- ordered Ga0.4Sc0.6N (C2/m, no. 12): mBEEF formation energy per atom -1.25 eV/atom
- Li2Ca2SbBi (P-6m2): PBEsol formation energy per atom -0.88 eV/atom
- CdPb6Te7 (I4/mmm, no. 139): vdW-DF3-opt1 (remark: doubtful: it includes the strain energy of another functional's geometry) formation energy per atom -0.36 eV/atom
- Bi2BaS6 (P-31m, no. 162): r2SCAN+D3(BJ) (remark: doubtful: it includes the strain energy of another functional's geometry) formation energy per atom -0.47 eV/atom